First-principles data

r²SCAN gives the (001) surface of Sr-Pd compound SrPd [No. 63] (top layer SrPd, then SrPd) a γ_surf of 0.79 J/m².
r²SCAN+rVV10 predicts that the (001) surface of SnSO4 [No. 62] (top layer O, then O and S) has a γ_surf of 0.40 J/m².
r²SCAN predicts that the (100) surface of anatase TiO2 [I41/amd] (ending in TiO2 over TiO2) has a γ_surf of 0.83 J/m². Experimentally, TiO2 (anatase, I41/amd) has a mean surface energy of 0.7 J/m².
r²SCAN+U predicts that the (1-10) surface of strontium cobalt tungsten oxide (Sr2CoWO6) [No. 2] (top layer half a plane of Co, then SrO2) has a γ_surf of 1.18 J/m².
r²SCAN predicts that the (201) surface of BaZrF6 [Cmme] (ending in 4 F over 2 F) has a γ_surf of 0.36 J/m².
r²SCAN predicts that the (101) surface of scandium ruthenium silicide (Sc3RuSi3) [No. 62] (top layer Si, then Sc, Sc and Si) has a γ_surf of 1.67 J/m².
r²SCAN gives the (100) surface of SrAuSn2 [Cmcm] (ending in SrAuSn2 over SrAuSn2) a γ_surf of 0.64 J/m².
r²SCAN gives the (14-50) surface of Zr3Pt4 [R-3] (ending in Pt over Zr) a γ_surf of 1.59 J/m².